DFT results

- tetragonal CuZn2AlS4 [I-42m]: DFT (PBEsol) orientationally averaged refractive index in the long-wavelength limit 2.553
- trigonal Al6N5As [P31m]: DFT (PBEsol) orientationally averaged refractive index in the long-wavelength limit 2.425, Δn (n_e − n_o) 0.091
- trigonal Sr3SSe2 [P-3m1]: DFT (PBEsol) orientationally averaged refractive index in the long-wavelength limit 2.285, Δn (n_e − n_o) -0.004
- rhombohedral KYSe2 [R3m]: DFT (PBEsol) orientationally averaged refractive index in the long-wavelength limit 2.376, Δn (n_e − n_o) -0.339
- KNaLi2Be4Sb3P [Cm]: r2SCAN meta-GGA (remark: doubtful) orientationally averaged refractive index in the long-wavelength limit 2.941
- rhombohedral Ca2OS [R-3m]: DFT (PBEsol) orientationally averaged refractive index in the long-wavelength limit 2.198, Δn (n_e − n_o) -0.036
- NaAlSe2 [R3m]: DFT (PBEsol) orientationally averaged refractive index in the long-wavelength limit 2.552, Δn (n_e − n_o) -0.360
- rhombohedral Ga2Al5P7 [R3m]: DFT (PBEsol) orientationally averaged refractive index in the long-wavelength limit 2.989
- tetragonal YCuOS [P4/nmm]: DFT (PBEsol) orientationally averaged refractive index in the long-wavelength limit 2.731
- monoclinic SrSn2Te3 [C2/m]: DFT (PBEsol) (remark: doubtful) orientationally averaged refractive index in the long-wavelength limit 4.792
- tetragonal ScGa6AlN8 [P-42m]: DFT (PBEsol) orientationally averaged refractive index in the long-wavelength limit 2.447, Δn (n_e − n_o) 0.002
- orthorhombic InB4N5 [Imm2]: DFT (PBEsol) orientationally averaged refractive index in the long-wavelength limit 2.382